We ran r²SCAN+SOC on the BaRhIrSn2 (100) surface in I-4m2, #119 (slab thickness = 4.4 Å) and found that its surface energy γ is 1.0 J m⁻².

We ran DFT (PBEsol) on substitutional calcium on the sodium site (CaNa) in NaCrF6 in Fm-3m, #225 (on 1 of 4 sublattice sites) and found that its substitution energy E_sub is -4.8 eV.

When Ag2BiSbSe4 in Imma, #74 is calculated with DFT (PBEsol), the incompressibility is 69 GPa.

We ran PBEsol+DMFT on a neutral silver monovacancy (VAg) in AgCuO2 in P63/mmc, #194 (32 atoms/cell) and found that its maximum PM-phase persistent d-shell moment is 0.529 Bohr magnetons and its largest instantaneous d-shell magnetic moment is 1.001 Bohr magnetons.

We ran HSE06 hybrid DFT on the germanium oxide (001) surface in C2/m, #12 (slab thickness = 10.6 Å) and found that its calculated band-gap energy is 4.6 eV. When bulk GeO2 (amorphous) is measured, the optical gap is 5.6 eV (absorption edge, fused glass).

When the NbVMo3 (110) surface in Cmcm, #63 (slab thickness = 8.5 Å) is calculated with optB88-vdW, the calculated band-gap energy is 0.0 eV.

When Al6NP4As in Pm, #6 is calculated with DFT (PBEsol), the calculated HOMO-LUMO gap is 0.149 eV.

When a neutral zinc monovacancy (VZn) (site 2 of 2) in Mg2Zn2STe3 in Pm, #6 (relative to the pure elements, supercell of 32 atoms) is calculated with DFT (PBEsol), the energy of formation is 2.7 eV.

We ran r²SCAN+D3(BJ) on a sheet of Hf2ZrSnS8 in Pm (2 layers) and found that its ionization potential is 6.8 eV.

When the Pb3S2Se (100) surface in Immm, #71 (slab thickness = 8.4 Å) is calculated with HSE06 hybrid DFT, the EA is 3.1 eV.

We ran rVV10 on substitutional gallium on the indium site (GaIn) in AuCu3-type UIn3 (on 1 of 24 sublattice sites) and found that its density of states N(E) averaged over approximately EF ± 0.4 eV is 1.050 states/eV per atom and its total magnetic moment per cell is 0.000 Bohr magnetons.

We ran DFT (PBEsol) on the AgGa2Al3 (010) surface in C2/m, #12 (slab thickness = 4.3 Å) and found that its calculated band-gap energy is 0.0 eV.

We ran r2SCAN meta-GGA on the IrCo2Pt (11-20) surface in R-3m, #166 (slab thickness = 5.3 Å) and found that its work function is 4.7 eV.

When substitutional gold on the copper site (AuCu) in CuC4NH3I in P-1, #2 (on 1 of 4 sublattice sites) is calculated with PBEsol+D3(BJ) (remark: doubtful: it includes the strain energy of another functional's geometry), the substitution energy E_sub is 0.8 eV.

We ran DFT (PBEsol) on substitutional phosphorus on the selenium site (PSe) in RbFeSe2 in C2/c, #15 (on 1 of 16 sublattice sites) (remark: doubtful: the moment doesn't fit the electron count, so bands are partly filled on this k-mesh) and found that its total magnetic moment per cell is 0.668 Bohr magnetons and its largest local magnetic moment (spin contribution) is 2.724 Bohr magnetons.

When substitutional chlorine on the oxygen site (ClO) in Cs3MoO3F3 in R3, #146 (on 1 of 9 sublattice sites) is calculated with r²SCAN+D3(BJ), the calculated largest spacing between adjacent energy levels near the Fermi level is 2.949 eV and the calculated HOMO-LUMO gap is 1.308 eV.